DFT results

r²SCAN gives Ti₆AlSb₂ (P6̄2m) a shear modulus μ of 57.0 GPa, a tensile modulus of 147 GPa, a Poisson's ratio (μ) of 0.29, a density of 5.61 g/cc, a modulus of hydrostatic compression of 113 GPa and an A_U of 0.30. r²SCAN+rVV10 gives CaYbI4 (C2/m) a hole mass along the b-axis of 27 mₑ. r²SCAN+U gives HoCu3Mn4O12 (Im-3) a V_zz(Ho) of 0.00 ×10²¹ V/m², a V_zz(Cu) of -9.15 ×10²¹ V/m², a η_Q(Cu) of 0.30, a Cu NQCC (absolute value) of 48.7 MHz, a max. NQR freq. (Cu) of 24.7 MHz and a V_zz(Mn) of -1.34 ×10²¹ V/m². HSE predicts that RbK₂TbV₂O₈ (P3̄m1) (remark: 4f levels left out) has a computed energy band gap of 4.98 eV. r²SCAN predicts that RbOs2O6 (Fd-3m) has a V_zz(Rb) of -2.20 ×10²¹ V/m², a η_Q(Rb) of 0.93, a Rb NQCC (absolute value) of 7.11 MHz, a max. NQR freq. (Rb) of 4.03 MHz, a V_zz(O) of 7.31 ×10²¹ V/m² and a η_Q(O) of 0.33. r²SCAN+rVV10 gives RbAgPaSe₃ (Cmcm) a magnitude of the Pa spin magnetic moment with spin-orbit coupling of 0.91 Bohr magnetons. r²SCAN+U shifted to the HSE06 gap predicts that PbIn2CrF8 (P-1) has a lowest photon energy with direct absorption coefficient α_dir ≥ 1 μm⁻¹ of 3.63 eV, a computed blueshift of the absorption onset from the bandgap of 0.45 eV, a lowest photon energy with direct absorption coefficient α_dir ≥ 10 μm⁻¹ of 4.58 eV, a direct-transition absorption coefficient α(589 nm) of 0.00 per μm and an ideal solar cell efficiency for a 0.5 μm thick absorber with direct absorption only of 0.8 %. r²SCAN+rVV10 gives CsPbAlTe₃ (Cmcm) a V_zz(Cs) of 3.21 ×10²¹ V/m², a η_Q(Cs) of 0.45, a Cs NQCC (absolute value) of 0.266 MHz, a max. NQR freq. (Cs) of 0.056 MHz, a V_zz(Pb) of 9.15 ×10²¹ V/m² and a η_Q(Pb) of 0.08. r²SCAN+U+rVV10 predicts that Rb₃Co₂Br₈ (R3̄m) has a formation energy from the elements of -1.20 eV/atom. r²SCAN gives ErMn₁₂ (I4̄m2) a net non-4f magnetic moment of 0.00 μB per formula unit. r²SCAN gives Ca₂Zn(BO₃)₂ (C2/m) a mean Bader basin volume V_Bader of Ca of 11.5 Å3, a mean Bader basin volume V_Bader of Zn of 8.5 Å3, a mean Bader basin volume V_Bader of B of 1.5 Å3 and a mean Bader basin volume V_Bader of O of 13.4 Å3. r²SCAN predicts that Ta2Nb5Au (I4/mmm) has a bare plasma frequency ω_pl of 5.40 eV, a v_F,rms of 4.96 ×10⁵ m/s, a resistivity–mean free path product (ρλ) of 9.06 ×10⁻¹⁶ Ω m², a minimum plasma frequency of 5.22 eV, a maximum Drude plasma frequency of 5.48 eV and a resistivity–mean free path product along the best axis of 8.73 ×10⁻¹⁶ Ω m².